Computed values

cubic In1 Ni1 Pd1 Zn1 (space group F-43m, no. 216)
functional: hybrid DFT (HSE06)
elastic constant C$_{44}$: 58.98 GPa
VRH Poisson's ratio: 0.424

rhombohedral As2 Ga5 P2 Sb1 (space group R3m, no. 160)
functional: GFN1-xTB (tight binding)
elastic constant C$_{44}$: 24.61 GPa
VRH Poisson's ratio: 0.308
Vickers hardness H$_{V}$ from an empirical formula: 4.054 GPa
polycrystalline longitudinal elastic wave velocity v$_{l}$: 4.555 km/s
transverse sound velocity v$_{t}$ of the polycrystalline aggregate: 2.400 km/s
Debye temperature (elastic): 275.8 K